Computed values

Compound & Case & Method & Result \\
\hline
cubic diamond (carbon) & boron-vacancy complex (VC–BC), charge -1, spin 1, about C3v symmetry, nucleus: C with 4 C at 1.54 to 1.56 Å, 2.46 Å from the atom with the most spin, mean of 3 alike & DD-PBE0 on HSE06 geometries & ¹³C Fermi contact term a 13.0 MHz; dipolar ¹³C hyperfine coupling constant T (A∥ = a_iso + 2T) 1.88 MHz; spin-up minus spin-down electron count in the atom's Voronoi cell 0.028 electrons \\
4H-silicon carbide & hydrogen–magnesium complex (H(i)–Mg(Si)), 4H polytype, charge 0, spin 1/2, on the quasi-cubic site of Si, about C1 symmetry, nucleus: C with 3 Si at 1.82 to 1.84 Å and 1 Mg at 2.06 Å, 3.5 Å from the atom with the most spin & DFT-HSE06 & ¹³C Fermi contact term a 11.6 MHz; dipolar ¹³C hyperfine coupling constant T (A∥ = a_iso + 2T) 12.4 MHz; spin-up minus spin-down electron count in the atom's Voronoi cell 0.118 electrons; N_s↑ − N_s↓ in the atom's PAW sphere 0.004 electrons; PAW-sphere p spin population of the atom 0.068 electrons \\